DFT results

| Formula | Space group | System | Method | Remark | Result |
|---|---|---|---|---|---|
| Sr2Ni3 | P-3m1, #164 | (10-10) surface plane, 10.5-Å-thick slab | r2SCAN+rVV10 | doubtful: the cells may be in different spin or electronic states, so their differences needn't come from the stated change | vacuum work function 2.95 eV |
| Cs2Ga2As2O | - | (110)-oriented film, thickness ≈ 8 Å, indices referred to the ordered cell | HSE | - | computed energy band gap 1.99 eV |
| Y3Pd12Ag | P4/mmm | neutral Ag-on-Y antisite (site 2 of 2), 32-atom cell, from the pure elements | GGA-PBEsol | - | E_f 3.44 eV |
| Zr6CoSe2 | P31m, #157 | neutral zirconium monovacancy (14-fold site), 27-atom supercell, elemental reference states | GGA-PBEsol | - | E_f 2.52 eV |